DFT results

## In2GeS (space group I-42d)
PET-OMAD-S (machine-learned potential) results
remark: without LO-TO splitting
highest optical phonon frequency at Γ: 241 cm-1

## Yb₂Pd₅Pt intermetallic (space group No. 139)
OFR2 results
mean density of states in a window of roughly ±0.4 eV centred on E_F: 0.780 states/eV per atom
YbPt₃–YbPd₃ mixing energy (Pm3̄m endmembers as reference): -5.515 meV/atom

## calcium zinc phosphide (CaZn₂P₂) (space group No. 164), Se_P center, 1 in 12
DFT-PBEsol results
substitution energy: 0.14 eV

## TaVFe₄ intermetallic (space group No. 216), Ni_Fe center, 1 in 16
DFT-r2SCAN results
remark: doubtful
substitution energy: -0.10 eV

## Sr₂GaAl₇ intermetallic (space group No. 115), neutral Al_Ga center, 40-atom cell, from the pure elements
BEEF-vdW results
defect formation energy: 0.17 eV

## lanthanum silver fluoride (La₂AgF₈) (space group No. 12)
DFT-PBEsol results
lowest zone-center optical phonon frequency (negative if imaginary): 47.13 cm-1

## RbPtO₆I (space group No. 149)
MACE-MPA-0 (machine-learned potential) results
single-crystal elastic constant C44: 11.87 GPa
ν_H: 0.301
longitudinal wave speed c_L in a polycrystal: 3.634 km s⁻¹
transverse elastic wave velocity in the polycrystal: 1.939 km s⁻¹
θ_D^el: 249.6 K

## InVCGe (space group R3m), sheet, 1 layer
DFT (LDA) results
mean density of states in a window of roughly ±0.2 eV centred on E_F: 0.459 states/eV per atom